hydroxylated α-Al2O3(0001), with 15.3 bridging OH per nm², band of the O-H stretch of hydrogen-bonded OH bonded to two Al and Hf (the higher in wavenumber of 2 such; one mode per cell) at the reacting site after the step O-HfCl3* + H2O → O-HfCl2(OH)* + HCl (earlier: HfCl4 binds at O-H and loses Cl as HCl), 1.4 nm² cell / DFT (PBEsol) (remark: such values missed their lab check in r2SCAN+rVV10; the product may have lower forms) / harmonic wavenumber: 3231 cm-1
Si(001)-(2×1):H surface (termination intact outside the sites involved), band of the symmetric Si-H stretch of SiH3 bonded to Ge (one mode per cell) at the reacting site after the step SiH3CH3(g) → SiH3* + CH3* (at the two atoms of one dimer (bare Ge and bare Ge)), 2.4 nm² cell / DFT (PBEsol) (remark: the product may have lower forms) / harmonic wavenumber: 2129 cm-1